Simulation summary

We ran PBEsol on Cd5S3SnTe3 [#8] and found that its d_avg (Cd site to first-shell neighbours) is 2.841 Å.